Computed values

r2SCAN+U predicts that La₂CdCoO₆ [R3̄, No. 148] has an energy offset ΔE to the next same-spin valence band of 0.00 eV. r²SCAN gives Cu₄O₃ [I4₁/amd, No. 141] an energy offset ΔE to the next same-spin valence band of 0.00 eV. r2SCAN+rVV10 gives TcCl2F2 [Immm] an energy offset ΔE to the next same-spin valence band of 0.02 eV. r²SCAN predicts that K3NaPd2F9 [P-3m1] has an energy offset ΔE to the next same-spin valence band of 0.02 eV.